Calculated properties

compound, space group, theory, remark, energy of formation [eV/atom]
Ga8N5P3, P3m1, PBE, -, -0.22
Zn2Ca2S3Se, P3m1, PET-MAD-S 1.6+D3(BJ) (machine-learned potential), -, -1.50
ZnMnTe2, P-4m2, revPBE, doubtful: it includes the strain energy of another functional's geometry, -0.33
Ag3IrTi4, P4/mmm, PBE, doubtful: it includes the strain energy of another functional's geometry, -0.10
GeSi5, P3m1, PET-MAD-S 1.6 (machine-learned potential), -, 0.00
Ag5FBr4, I4/mmm, PBE, -, -0.52
Gd3TiC, Pm-3m, SevenNet-0 (machine-learned potential), -, 0.06
Ta2AuLiO6, R3, PBE, -, -2.25
WVC2, Pmm2, r2SCAN, -, -0.16
TaHf2CN2, Pm, PBE, doubtful: it includes the strain energy of another functional's geometry, -1.32
WVS2Se2, P-6m2, optB88-vdW, doubtful: it includes the strain energy of another functional's geometry, -0.79
Mo2WNb, Fm-3m, PET-MAD-S 1.6 (machine-learned potential), -, -0.09